Computed values

| Formula | Symmetry | System | Functional | Remark | Result |
|---|---|---|---|---|---|
| N3SO2F | Cc | at 1.5 GPa | r²SCAN+D3(BJ) | doubtful: two programs disagree under rVV10 | volume strain εV -8.925 % |
| CdI2-type HfTe₂ | - | - | HSE06+D3(BJ) | - | density of states within about 0.4 eV of the Fermi energy 0.189 states/eV per atom |
| ordered LaTe₀.₅S₀.₅ | #166 | - | GGA-PBEsol | - | cell volume per atom 28.3 Å3/atom |
| CdZn3S2Te2 | Pm | - | B1WC | - | cell volume per atom 24.7 Å3/atom |